We ran LC-ωPBE-D3(BJ)/SMD//B3LYP-D4 on the reaction of NH<sub>3</sub> with SiF<sub>3</sub>–OSi(OH)<sub>3</sub> (model compound for SiO<sub>2</sub>) that cleaves the Si–O linkage in aqueous solution (3 additional explicit water molecules, 1 M etchant, associative mechanism) (remark: this method missed its lab check) and found that its activation free energy at 25 °C (largest rise from the reactants or any earlier minimum, on or off the pathway) is 78.2 kJ mol⁻¹ and its common logarithm of the transition-state theory (TST) rate per bond per second in 1 molar etchant at 25 °C is -0.9.

When the reaction GeH<sub>2</sub>(SiH<sub>3</sub>)-SiH<sub>3</sub> + HF + HCl (aq, Ge-Si cleavage, SiGe cluster model) (3 further explicit waters, etchant at 1 mol/L, its parts already together, an alternative to the lowest path found, dissociative path) is calculated with ωB97M-V/C-PCM//B3LYP-D4 (remark: this method missed its lab check; rough, as a constrained structure stands in for a saddle; ωB97M-V's barriers for Ge and SiGe are far above those from measured etch rates), the activation free energy at 25 °C (largest rise from the reactants or any earlier minimum) is 179.0 kJ mol⁻¹.

We ran PBE0-D3(BJ)/SMD//B3LYP-D4 on the aqueous cleavage of the Si-N bond of Si(NH2)3-NHSiH3 (a cluster model of silicon nitride) by HCl (3 further explicit waters, etchant at 1 mol/L, its parts already together, an alternative to the lowest path found, direct path with no adduct) (remark: this method missed its lab check; ωB97M-V's Si-N barriers are far below those from measured etch rates) and found that its activation free energy at 25 °C (largest rise from the reactants or any earlier minimum) is 134.7 kJ mol⁻¹.

When the HF-induced splitting of the Si–N bond in a water-solvated silicon nitride cluster (Si(OH)3-NHSi(OH)3) (3 further explicit waters, etchant at 1 mol/L, associative path) is calculated with ωB97M-V/SMD//B3LYP-D4 (remark: this method missed its lab check; ωB97M-V's Si-N barriers are far below those from measured etch rates), the activation free energy at 25 °C (largest rise from the reactants or any earlier minimum) is 42.0 kJ mol⁻¹, the common logarithm of the transition-state theory (TST) rate per bond per second in 1 molar etchant at 25 °C is 5.4 and the decimal logarithm of the second-order Eyring rate coefficient per bond in dm³ mol⁻¹ s⁻¹ at 25 °C and infinite dilution is 5.4.

We ran ωB97M-V/SMD//B3LYP-D4 on hydrolytic cleavage of the Ge–O bond in a GeF<sub>3</sub>-OSiH<sub>3</sub> cluster representing the oxide of SiGe in water (competing associative path, not the lowest found, 3 extra explicit waters, pure water) (remark: this method missed its lab check; rough, as a constrained structure stands in for a saddle) and found that its activation free energy at 25 °C (largest rise from the reactants or any earlier minimum) is 51.1 kJ mol⁻¹.

We ran ωB97M-V/C-PCM//B3LYP-D4 on Si-H oxidation of SiHF<sub>2</sub>-H by HO<sub>2</sub>⁻(aq) (3 additional explicit water molecules, 1 M etchant, stepwise oxidation, alternative to the lowest pathway found) (remark: this method missed its lab check; rough, as a constrained structure stands in for a saddle; probably too high, as this functional overestimates saddles with a long O-O bond) and found that its activation free energy at 25 °C (largest rise from the reactants or any earlier minimum) is 86.4 kJ mol⁻¹.

We ran r²SCAN-D4/SMD//B3LYP-D4 on Si-Si bond oxidation by peracetic acid in water (Si cluster model Si(OH)F<sub>2</sub>-SiH<sub>3</sub>) (1 M etchant, +3 explicit H2O, multi-step oxidation) (remark: this method missed its lab check) and found that its activation free energy at 25 °C (largest rise from the reactants or any earlier minimum) is 33.8 kJ mol⁻¹ and its common logarithm of the transition-state theory (TST) rate per bond per second in 1 molar etchant at 25 °C is 6.9.

When the oxidation of the Si–Si bond in the silicon cluster model SiHF<sub>2</sub>-SiH<sub>3</sub> by HO<sub>2</sub>⁻ in aqueous solution (3 further explicit waters, etchant at 1 mol/L, a second alternative to the lowest path found, multistep oxidation) is calculated with LC-ωPBE-D3(BJ)/SMD//B3LYP-D4 (remark: this method missed its lab check; rough, as a constrained structure stands in for a saddle), the activation free energy at 25 °C (largest rise from the reactants or any earlier minimum) is 75.0 kJ mol⁻¹.

We ran PBE0-D3(BJ)/SMD//B3LYP-D4 on the aqueous-phase scission of the Si-C linkage by F⁻ in the Si(OSiH<sub>3</sub>)<sub>2</sub>(OH)-CH<sub>3</sub> cluster representing a low-κ organosilicate dielectric (3 additional explicit water molecules, 1 M etchant, associative mechanism) (remark: this method missed its lab check) and found that its activation free energy at 25 °C (largest rise from the reactants or any earlier minimum) is 170.6 kJ mol⁻¹ and its common logarithm of the transition-state theory (TST) rate per bond per second in 1 molar etchant at 25 °C is -17.1.

When Si-O bond breaking by H<sub>2</sub>PO<sub>4</sub>⁻(aq) in SiO<sub>2</sub> modeled as a Si(OH)<sub>3</sub>-OSiH<sub>3</sub> cluster (with 3 extra explicit water molecules and 1 M etchant, via an associative route other than the lowest route identified) is calculated with r²SCAN-D4/SMD//B3LYP-D4 (remark: this method missed its lab check), the activation free energy at 25 °C (largest rise from the reactants or any earlier minimum) is 59.4 kJ mol⁻¹.

When Si-O bond breaking by HF(aq) plus H<sub>3</sub>O⁺(aq) in SiO<sub>2</sub> modeled as a Si(OH)<sub>3</sub>-OSi(OH)<sub>3</sub> cluster (associative mechanism, not the lowest pathway located, 3 additional explicit waters, preformed etchant complex at 1 mol/L) is calculated with r²SCAN-D4/SMD//B3LYP-D4 (remark: this method missed its lab check), the activation free energy at 25 °C (largest rise from the reactants or any earlier minimum) is 52.0 kJ mol⁻¹.

When the aqueous cleavage of the Si-N bond of Si(NH2)2(OH)-NHSiH3 (a cluster model of silicon nitride) by H2O2 (keeping its O-O bond) (3 further explicit waters, etchant at 1 mol/L, associative path) is calculated with r²SCAN-D4/SMD//B3LYP-D4 (remark: this method missed its lab check; ωB97M-V's Si-N barriers are far below those from measured etch rates), the activation free energy at 25 °C (largest rise from the reactants or any earlier minimum) is 52.8 kJ mol⁻¹ and the common logarithm of the transition-state theory (TST) rate per bond per second in 1 molar etchant at 25 °C is 3.5.

We ran ωB97M-V/SMD//B3LYP-D4 on the aqueous-phase hydrolysis of the Si-Ge linkage by water in the SiH<sub>2</sub>(OH)-Ge(GeH<sub>3</sub>)<sub>3</sub> cluster representing SiGe (pure water, 3 explicit water molecules added, direct reaction, no adduct formed) (remark: this method missed its lab check; ωB97M-V's barriers for Ge and SiGe are far above those from measured etch rates) and found that its activation free energy at 25 °C (largest rise from the reactants or any earlier minimum) is 66.0 kJ mol⁻¹ and its per-bond log10 TST rate (rate in s⁻¹) in water alone at T = 25 °C is 1.2.

When the rupture of the Si–N linkage upon HF<sub>2</sub>⁻ attack on Si(NH<sub>2</sub>)<sub>2</sub>F–NHSiH<sub>3</sub> (a molecular model of silicon nitride) in aqueous media (with 6 extra explicit water molecules and 1 M etchant, via an associative route other than the lowest route identified) is calculated with ωB97M-V/SMD//B3LYP-D4 (remark: this method missed its lab check; ωB97M-V's Si-N barriers are far below those from measured etch rates), the activation free energy at 25 °C (largest rise from the reactants or any earlier minimum) is 58.2 kJ mol⁻¹.

When OH⁻-induced Si–N bond scission at the Si(OH)<sub>2</sub>-NH unit of the silicon nitride model ring Si(OH)<sub>2</sub>NH(SiH<sub>2</sub>NH)<sub>2</sub> in water (3 additional explicit water molecules, 1 M etchant, associative mechanism) is calculated with ωB97M-V/C-PCM//B3LYP-D4 (remark: this method missed its lab check; ωB97M-V's Si-N barriers are far below those from measured etch rates), the activation free energy at 25 °C (largest rise from the reactants or any earlier minimum) is 50.0 kJ mol⁻¹ and the common logarithm of the transition-state theory (TST) rate per bond per second in 1 molar etchant at 25 °C is 4.0.

We ran ωB97M-V/C-PCM//B3LYP-D4 on the aqueous cleavage of the Si-Si bond of Si(OH)3-SiH3 (a cluster model of silicon) by F⁻ with NH4⁺ (3 further explicit waters, etchant at 1 mol/L, its parts already together, associative path) (remark: this method missed its lab check) and found that its activation free energy at 25 °C (largest rise from the reactants or any earlier minimum) is 48.6 kJ mol⁻¹ and its decadic logarithm of the Eyring–Polanyi rate per bond in s⁻¹ at 25 °C with the pre-formed etchant complex at 1 mol dm⁻³ is 4.3.

We ran ωB97M-V/SMD//B3LYP-D4 on aqueous-phase scission of the germanium–silicon bond in Ge(SiH<sub>3</sub>)<sub>2</sub>(OH)-SiH<sub>3</sub> (a molecular model for SiGe) by the F⁻ ion (3 additional explicit water molecules, 1 M etchant, associative mechanism) (remark: this method missed its lab check; ωB97M-V's barriers for Ge and SiGe are far above those from measured etch rates) and found that its activation free energy at 25 °C (largest rise from the reactants or any earlier minimum) is 142.2 kJ mol⁻¹, its common logarithm of the transition-state theory (TST) rate per bond per second in 1 molar etchant at 25 °C is -12.1 and its decimal logarithm of the second-order Eyring rate coefficient per bond in dm³ mol⁻¹ s⁻¹ at 25 °C and infinite dilution is -12.1.

We ran PBE0-D3(BJ)/SMD//B3LYP-D4 on the B(OH)F-OSi(OH)<sub>3</sub> + OH⁻ reaction in water (B–O cleavage, borosilicate glass cluster model) (with 3 extra explicit water molecules and 1 M etchant, via an associative route other than the lowest route identified) (remark: this method missed its lab check) and found that its activation free energy at 25 °C (largest rise from the reactants or any earlier minimum) is 72.1 kJ mol⁻¹.

When the aqueous cleavage of the In-O bond of In(OH)2(H2O)-OZn(OH)(H2O)2 (a cluster model of an oxide of In, Ga, Zn or Sn, such as IGZO or ITO) by oxalic acid (3 further explicit waters, etchant at 1 mol/L, an alternative to the lowest path found, a path on which the metal first binds the new group) is calculated with ωB97M-V/C-PCM//B3LYP-D4 (remark: this method missed its lab check; the metal has fewer neighbors than in many solids, so may react far more easily than its film; the metal may hold too few waters; ωB97M-V's barriers on metals are below measured ones; forms with a further bridge, which can be much lower, were left out), the activation free energy at 25 °C (largest rise from the reactants or any earlier minimum) is 50.4 kJ mol⁻¹.

When the splitting of the Si–Si linkage of SiH<sub>3</sub>-SiH<sub>3</sub> (a cluster representing silicon) by NH<sub>3</sub> dissolved in water (extra explicit H2O: 3, etchant: 1 mol/L, pathway: direct, no adduct) is calculated with ωB97M-V/C-PCM//B3LYP-D4 (remark: this method missed its lab check), the activation free energy at 25 °C (largest rise from the reactants or any earlier minimum) is 147.0 kJ mol⁻¹ and the common logarithm of the transition-state theory (TST) rate per bond per second in 1 molar etchant at 25 °C is -13.0.

We ran ωB97M-V/SMD//B3LYP-D4 on acid hydrolysis of the Si–O bond in the SiO<sub>2</sub> cluster model Si(OH)<sub>3</sub>-OSi(OH)<sub>3</sub> by aqueous H<sub>3</sub>O⁺ (2 additional explicit water molecules, 1 M etchant, associative mechanism) (remark: this method missed its lab check; probably too high, as the hydronium must stay beside the bond) and found that its activation free energy at 25 °C (largest rise from the reactants or any earlier minimum) is 82.2 kJ mol⁻¹, its common logarithm of the transition-state theory (TST) rate per bond per second in 1 molar etchant at 25 °C is -1.6 and its decimal logarithm of the second-order Eyring rate coefficient per bond in dm³ mol⁻¹ s⁻¹ at 25 °C and infinite dilution is -1.6.

We ran ωB97M-V/C-PCM//B3LYP-D4 on the Zr–N hydrolysis step in wet etching of surface-oxidized zirconium nitride by pure water (ZrF<sub>3</sub>-NHZr(OH)<sub>3</sub> cluster) (3 extra explicit H2O, pure water, hydrolysis reaction) (remark: this method missed its lab check; the metal has fewer neighbors than in many solids, so may react far more easily than its film; the metal may hold too few waters; ωB97M-V's barriers on metals are below measured ones; forms with a further bridge, which can be much lower, were left out) and found that its activation free energy at 25 °C (largest rise from the reactants or any earlier minimum) is 100.9 kJ mol⁻¹ and its per-bond log10 TST rate (rate in s⁻¹) in water alone at T = 25 °C is -4.9.

We ran r²SCAN-D4/SMD//B3LYP-D4 on the cleavage of the Ge–Ge bond in GeH<sub>2</sub>(GeH<sub>3</sub>)-GeH<sub>3</sub> (Ge cluster model) by F⁻ in aqueous solution (extra explicit H2O: 3, etchant: 1 mol/L, pathway: direct, no adduct) (remark: this method missed its lab check; ωB97M-V's barriers for Ge and SiGe are far above those from measured etch rates) and found that its activation free energy at 25 °C (largest rise from the reactants or any earlier minimum) is 148.2 kJ mol⁻¹ and its common logarithm of the transition-state theory (TST) rate per bond per second in 1 molar etchant at 25 °C is -13.2.

We ran ωB97M-V/C-PCM//B3LYP-D4 on Si-O bond breaking by OH⁻(aq) in SiO<sub>2</sub> modeled as a Si(OH)<sub>2</sub>F-OSi(OH)<sub>3</sub> cluster (1 further explicit water, etchant at 1 mol/L, an alternative to the lowest path found, associative path) (remark: this method missed its lab check; with so few waters the separated reactants lie too high, so the etchant seems too reactive) and found that its activation free energy at 25 °C (largest rise from the reactants or any earlier minimum) is 53.7 kJ mol⁻¹.